Calculated properties

GGA-PBE predicts that VHfTaC3 (P-3m1) (P-3m1 order with 17% unlike pairs) has a density of 11.27 g/cm³, a mean distance to the nearest neighbour of 2.201 Å, a lattice constant a of 3.154 Å and a lattice constant c of 30.53 Å. LDA gives S3 Se1 Sn1 Ti1 (P3m1, No. 156) a bulk modulus of 43 GPa. GGA-PBE predicts that Mo2Si5C7 (R3m) (at 2 GPa) has a density of states within about 0.4 eV of the Fermi level of 0.264 states/eV per atom. PBE+D3(BJ) gives I2 P2 Sn1 Ti1 (Pm, No. 6) (lattice parameters set to HfSnP<sub>2</sub>I<sub>2</sub> values) a mean distance to the nearest neighbour of 2.630 Å and a mean distance from the Ti site to its 8 nearest neighbours of 2.822 Å.